Simulation summary

InGaAs (In content 56.25%)/In0.25Al0.0625Ga0.6875As0.75Sb0.25 heterostructure (substrate: InP(001)) by HSE06 + SOC => CBM of In0.25Al0.0625Ga0.6875As0.75Sb0.25 relative to In0.5625Ga0.4375As 0.255 eV, VBM of In0.5625Ga0.4375As relative to In0.25Al0.0625Ga0.6875As0.75Sb0.25 -0.208 eV, calculated band gap of In0.5625Ga0.4375As 0.601 eV, calculated band gap of In0.25Al0.0625Ga0.6875As0.75Sb0.25 0.647 eV
vertical MoSeTe/MoSi2N4 heterostructure of monolayers by r²SCAN+rVV10 => E_bind 19.0 meV Å⁻², d_interlayer 3.63 Å, interfacial dipole step ΔV 0.128 eV